PBEsol ΔSCF on r²SCAN+rVV10 geometries predicts that a surface Si atom (bonded to 2 Si, and to N of the adsorbate; 3.4 Å below the adsorbate-free surface's top heavy atom) beside reacted NF3 (split into N (on Si) and 3 × F (on Si)) on Cl-terminated Si(100)-(2×1) (one Cl per dimer atom) (coverage 0.85 × 10¹⁴ cm⁻²) (remark: other products may be lower) has a core-level Si 2p3/2 binding energy (from the vacuum level of the adsorbate-free surface, calibrated to one measured line) of 105.45 eV and a core-level Si 2p3/2 binding-energy shift (relative to the substrate's own line) of 0.44 eV.